Simulation summary

Crystal	Functional	Result
F-43m GaSb(100) on Pm-3m SrTiO3(100)	r²SCAN+rVV10	work of separation 0.78 J/m²; smallest cross-interface atomic separation 2.01 Å; interfacial dipole 0.67 eV
SrMg(100) deposited on Cu<sub>3</sub>Sn(001)	r²SCAN+rVV10	work of separation 2.10 J/m²; smallest cross-interface atomic separation 2.56 Å; work function of SrMg minus that of Cu<sub>3</sub>Sn -1.21 eV